First-principles data

With HSE06 on r2SCAN geometries, we obtain for an In atom (bonded to 4 O; to 5 O without the defect; 2.74 Å from the defect) at an O vacancy (charge 0; the missing O was bonded to 2 In, 1 Ga and 1 Zn; nearest metals In at 1.8 Å, Zn at 1.9 Å, Ga at 2.2 Å, In at 2.7 Å and Zn at 3.2 Å) in a-InGaZnO₄ (remark: such values missed their lab check, which had only other elements; a learned potential made the glass; the sign means little, as η is near 1) a quadrupole coupling constant C_Q of ¹¹⁵In of 274 MHz.